| Compound | Space group | Theory | Result |
|---|---|---|---|
| Cr5Se8 | C2/m | r2SCAN | average atomic basin volume of chromium from Bader analysis 10.6 Å^3; average atomic basin volume of selenium from Bader analysis 26.7 Å^3 |
| RbTl₂HgBr₅ | No. 140 | r2SCAN+rVV10 | average atomic basin volume of rubidium from Bader analysis 28.3 Å^3; average atomic basin volume of thallium from Bader analysis 29.5 Å^3; average atomic basin volume of mercury from Bader analysis 24.5 Å^3; average atomic basin volume of bromine from Bader analysis 36.1 Å^3 |
| BaNbO2(AsO4) | P21/c | r2SCAN | average atomic basin volume of barium from Bader analysis 25.3 Å^3; average atomic basin volume of niobium from Bader analysis 9.5 Å^3; average atomic basin volume of arsenic from Bader analysis 7.6 Å^3; average atomic basin volume of oxygen from Bader analysis 16.4 Å^3 |
| Ti₃CN₂ | No. 71 | r2SCAN | average atomic basin volume of titanium from Bader analysis 7.7 Å^3; average atomic basin volume of carbon from Bader analysis 12.2 Å^3; average atomic basin volume of nitrogen from Bader analysis 11.4 Å^3 |
| Ba₂BS₆ | No. 14 | r2SCAN+rVV10 | average atomic basin volume of barium from Bader analysis 26.6 Å^3; average atomic basin volume of boron from Bader analysis 4.1 Å^3; average atomic basin volume of sulfur from Bader analysis 28.1 Å^3 |
| Y₃FeSn₃ | No. 12 | r2SCAN | average atomic basin volume of yttrium from Bader analysis 18.0 Å^3; average atomic basin volume of iron from Bader analysis 18.9 Å^3; average atomic basin volume of tin from Bader analysis 34.5 Å^3 |
| C26H28O2S4 | P-1 | r2SCAN+rVV10 | average atomic basin volume of carbon from Bader analysis 9.4 Å^3; average atomic basin volume of hydrogen from Bader analysis 6.5 Å^3; average atomic basin volume of oxygen from Bader analysis 18.6 Å^3; average atomic basin volume of sulfur from Bader analysis 23.5 Å^3 |
| Sc₄FeAl | No. 15 | r2SCAN | average atomic basin volume of scandium from Bader analysis 15.2 Å^3; average atomic basin volume of iron from Bader analysis 26.6 Å^3; average atomic basin volume of aluminum from Bader analysis 39.8 Å^3 |
| Ca₃Cu | No. 123 | r2SCAN | average atomic basin volume of calcium from Bader analysis 28.7 Å^3; average atomic basin volume of copper from Bader analysis 41.1 Å^3 |
| PaNiBN | P4/nmm | r2SCAN | average atomic basin volume of protactinium from Bader analysis 17.3 Å^3; average atomic basin volume of nickel from Bader analysis 10.9 Å^3; average atomic basin volume of boron from Bader analysis 6.7 Å^3; average atomic basin volume of nitrogen from Bader analysis 11.6 Å^3 |
| RaLaNiRuO6 | I-4 | r2SCAN+U | average atomic basin volume of radium from Bader analysis 22.0 Å^3; average atomic basin volume of lanthanum from Bader analysis 18.4 Å^3; average atomic basin volume of nickel from Bader analysis 8.7 Å^3; average atomic basin volume of ruthenium from Bader analysis 9.7 Å^3; average atomic basin volume of oxygen from Bader analysis 11.7 Å^3 |
| Ag3Bi | P63/mmc | r2SCAN | average atomic basin volume of silver from Bader analysis 18.8 Å^3; average atomic basin volume of bismuth from Bader analysis 25.6 Å^3 |
| KHg2GaBr4 | Fddd | r2SCAN+rVV10 | average atomic basin volume of potassium from Bader analysis 23.8 Å^3; average atomic basin volume of mercury from Bader analysis 48.4 Å^3; average atomic basin volume of gallium from Bader analysis 12.2 Å^3; average atomic basin volume of bromine from Bader analysis 40.2 Å^3 |
| CoPdTe₄ | No. 12 | r2SCAN+rVV10 | average atomic basin volume of cobalt from Bader analysis 12.3 Å^3; average atomic basin volume of palladium from Bader analysis 18.1 Å^3; average atomic basin volume of tellurium from Bader analysis 27.7 Å^3 |
| Fe₃Zn₁₀ | No. 42 | r2SCAN | average atomic basin volume of iron from Bader analysis 12.3 Å^3; average atomic basin volume of zinc from Bader analysis 13.9 Å^3 |
| Ni₁₂ZnSb₃ | No. 123 | r2SCAN | average atomic basin volume of nickel from Bader analysis 11.3 Å^3; average atomic basin volume of zinc from Bader analysis 10.7 Å^3; average atomic basin volume of antimony from Bader analysis 16.0 Å^3 |
| VNiPd₂ | No. 139 | r2SCAN | average atomic basin volume of vanadium from Bader analysis 9.8 Å^3; average atomic basin volume of nickel from Bader analysis 11.9 Å^3; average atomic basin volume of palladium from Bader analysis 15.8 Å^3 |
| LaMgNi₂Zn₂ | No. 164 | r2SCAN | average atomic basin volume of lanthanum from Bader analysis 23.5 Å^3; average atomic basin volume of magnesium from Bader analysis 5.7 Å^3; average atomic basin volume of nickel from Bader analysis 19.9 Å^3; average atomic basin volume of zinc from Bader analysis 18.4 Å^3 |
| SrGdAgSe₂S | No. 63 | r2SCAN+rVV10 | average atomic basin volume of silver from Bader analysis 19.6 Å^3; average atomic basin volume of strontium from Bader analysis 19.3 Å^3; average atomic basin volume of gadolinium from Bader analysis 16.9 Å^3; average atomic basin volume of selenium from Bader analysis 32.5 Å^3; average atomic basin volume of sulfur from Bader analysis 26.1 Å^3 |
| PdPtSe₄ | No. 12 | r2SCAN+rVV10 | average atomic basin volume of palladium from Bader analysis 15.9 Å^3; average atomic basin volume of platinum from Bader analysis 17.9 Å^3; average atomic basin volume of selenium from Bader analysis 22.0 Å^3 |
| ThRu₂SiC | No. 63 | r2SCAN | average atomic basin volume of thorium from Bader analysis 19.9 Å^3; average atomic basin volume of ruthenium from Bader analysis 17.0 Å^3; average atomic basin volume of silicon from Bader analysis 13.7 Å^3; average atomic basin volume of carbon from Bader analysis 11.4 Å^3 |
| Y₄Cu₆MnS₁₀ | No. 2 | r2SCAN | average atomic basin volume of yttrium from Bader analysis 14.5 Å^3; average atomic basin volume of copper from Bader analysis 12.3 Å^3; average atomic basin volume of manganese from Bader analysis 11.3 Å^3; average atomic basin volume of sulfur from Bader analysis 23.2 Å^3 |
| C₁₂H₈CuN₄O₂ | No. 4 | r2SCAN+rVV10 | average atomic basin volume of copper from Bader analysis 9.8 Å^3; average atomic basin volume of carbon from Bader analysis 10.3 Å^3; average atomic basin volume of oxygen from Bader analysis 14.8 Å^3; average atomic basin volume of nitrogen from Bader analysis 14.2 Å^3; average atomic basin volume of hydrogen from Bader analysis 6.3 Å^3 |
| AcZn₂VN₄ | No. 121 | r2SCAN | average atomic basin volume of zinc from Bader analysis 11.1 Å^3; average atomic basin volume of actinium from Bader analysis 20.6 Å^3; average atomic basin volume of vanadium from Bader analysis 7.8 Å^3; average atomic basin volume of nitrogen from Bader analysis 13.8 Å^3 |